DFT results

compound; symmetry; system; method; remark; result; experiment
PbSc2SnO6 (lead scandium tin oxide); No. 146; -; DFT-HSE06; -; ΔHf -2.49 eV/atom; -
Ba3La; Pm-3m; -; DFT-PBEsol; -; atomic volume 48.0 Å^3/atom; -
Ir5RhSi4 (iridium rhodium silicide); No. 12; +1.2% (001) biaxial strain; PET-OMat-S (machine-learned potential); -; "strain energy 6.424 meV/atom; mean biaxial stress (tension positive) 5.902 GPa"; -
InAgGe2O6; No. 146; -; SevenNet-0 (machine-learned potential); -; "G_VRH 56.16 GPa; Hill Young's modulus EH 146.7 GPa; elastic stiffness coefficient c11 250.5 GPa; elastic stiffness coefficient c12 126.5 GPa; elastic stiffness coefficient c13 56.95 GPa; elastic stiffness coefficient c33 186.6 GPa"; -
Zn3Al intermetallic; No. 12; -; DFT-r2SCAN; -; softest optical mode frequency at q = 0 (negative if unstable) 83.49 cm^-1; -
HfZr3CN3; Pm-3m; -; DFT-PBEsol; -; "softest optical mode frequency at q = 0 (negative if unstable) 168.2 cm^-1; electron-phonon mass enhancement parameter λ 0.549; electronic MFP λe (T = 300 K) 7.207 nm"; -
Cd2Ge2AsP3; C2; +2% uniaxial strain along [100]; SG4; -; atomic volume 22.9 Å^3/atom; -
Mg3HgO4; Cmmm; -; DFT-PBEsol; -; B0 148 GPa; -
TiNbC; I41md; on the lattice of TiVC; DFT-PBEsol; -; bulk resistivity at room temperature 30.5 micro-ohm cm; -
YTiPt; P4/nmm; -; DFT-PBEsol; -; "elastic stiffness coefficient c33 171.1 GPa; elastic stiffness coefficient c44 31.39 GPa; isotropically averaged Drude plasma energy 3.477 eV; free-carrier plasma energy in the ab plane 3.681 eV; c-axis Drude plasma frequency 3.029 eV; direction-averaged resistivity scaling figure of merit (ρ0λ) 12.55 10⁻¹⁶ Ω m²"; -
SnPbGe10 (tin lead germanide); No. 8; -; r²SCAN+rVV10+SOC; doubtful: it includes the strain energy of another functional's geometry; ΔHf 0.10 eV/atom; -
K3Na2AgTe3 (potassium sodium silver telluride); No. 38; -; SevenNet-l3i5 (machine-learned potential); doubtful: the cell and its end members may not have kept one structure; mixing energy relative to KNaTe and KAgTe in the P-62m structure 3.887 meV/atom; -
Ti6Nb2VZn3 intermetallic; No. 65; +1.2% (001) biaxial strain; DFT-r2SCAN; -; atomic volume 16.2 Å^3/atom; -
C15 Cr2Ta; -; -; DFT-r2SCAN; -; softest optical mode frequency at q = 0 (negative if unstable) 154.9 cm^-1; -
Na2Li2HfO4; C2/m; -; DFT (LDA); -; theoretical band gap Eg 3.37 eV; -
Zr3AlC (zirconium aluminum carbide); No. 221; -; LAK; -; DOS near EF (about ±0.2 eV) 0.431 states/eV per atom; -
SrH2PbO2BrCl; No. 8; [100] axis strained by +3%, remaining dimensions unchanged; r²SCANh; -; theoretical minimum direct band gap 4.381 eV; -
half-Heusler BiPdSc; -; -; PET-OMAD-S (machine-learned potential); -; atomic volume 22.0 Å^3/atom; -
C38-type manganese aluminum germanide; -; +1% (110) biaxial strain; DFT-HSE06; -; net spin moment 1.20 μ_B/atom; unstrained MnAlGe (Cu2Sb type, P4/nmm): saturation moment per atom 0.567 μB (spontaneous moment)
Ge6STe5; C2/m; -; DFT-PBEsol; -; atomic volume 24.5 Å^3/atom; -
SrS3 (strontium trisulfide); No. 7; -; PET-MAD-S 1.6 (machine-learned potential); -; ΔHf -1.25 eV/atom; -
H3SBr; R3m; -; optB88-vdW; -; atomic volume 15.3 Å^3/atom; -
Rh2IrSb (rhodium iridium antimonide); No. 139; -; WC; -; "DOS near EF (about ±0.2 eV) 1.354 states/eV per atom; Fermi-surface average of vF 2.432 10⁵ m/s"; -
CsKSb2STe2Se; P1; -; DFT-HSE06; -; atomic volume 41.1 Å^3/atom; -
Ru2Cu intermetallic; No. 187; -; DFT-PBEsol; -; net spin moment 0.07 μ_B/atom; -
CoNiCuAl3 intermetallic; No. 156; +0.8% (11-20) biaxial strain; DFT-r2SCAN; -; bulk resistivity at room temperature 8.7 micro-ohm cm; -
Ge2MnSe4; No. 166; under 3 GPa; HSE12s; -; net spin moment 0.58 μ_B/atom; -
CdZn5Te6 (cadmium zinc telluride); No. 156; -; TASK; -; theoretical minimum direct band gap 2.246 eV; -
ScIr2Ga intermetallic; No. 225; -; SevenNet-l3i5 (machine-learned potential); without LO-TO splitting; highest optical phonon frequency at Γ 226 cm^-1; -
IF3 (iodine(III) fluoride); No. 36; -; DFT (LDA); doubtful; theoretical minimum direct band gap 1.383 eV; -
ScPdCu2Ni2 intermetallic; No. 44; -; DFT-r2SCAN; -; "DOS near EF (about ±0.4 eV) 0.744 states/eV per atom; maximum zone-centre vibrational frequency of the computational cell 360.4 cm^-1; mixing energy relative to ScPdNi4 and ScPdCu4 in the F-43m structure -10.26 meV/atom"; -
SrCa2O3 (strontium calcium oxide); No. 164; under 12 GPa; DFT-r2SCAN; -; "softest optical mode frequency at q = 0 (negative if unstable) 141.1 cm^-1; average high-frequency dielectric constant 3.596; zero-frequency electronic refractive index (directional average) 1.896; birefringence (ne − no) 0.002"; -